DFT results

RPBE//rev-vdW-DF2 predicts that the reaction Ru(Me-amd)2(CO)2(g) + 4 Zn(C2H5)2(g) → Ru(s) + 4 Zn(g) + 10 C2H4(g) + 4 HCN(g) + 2 CO(g) + 7 H2(g) (Me-amd: N,N'-dimethylacetamidinate) (remark: this method missed its lab check, putting depositions too far uphill) has a reaction energy (electronic) of 15.08 eV, a reaction free energy at 200 °C with each gas at 1 bar of -1.28 eV, a reaction free energy at 300 °C with each gas at 1 bar of -4.19 eV and a reaction free energy at 400 °C with each gas at 1 bar of -7.10 eV.
RPBE//rev-vdW-DF2 gives the reaction MoO2I2(g) + 2 H2(g) → Mo(s) + I2(g) + 2 H2O(g) (remark: this method missed its lab check, putting depositions too far uphill) a reaction energy (electronic) of 0.90 eV, a reaction free energy at 200 °C with each gas at 1 bar of 1.18 eV, a reaction free energy at 300 °C with each gas at 1 bar of 1.17 eV and a reaction free energy at 400 °C with each gas at 1 bar of 1.16 eV.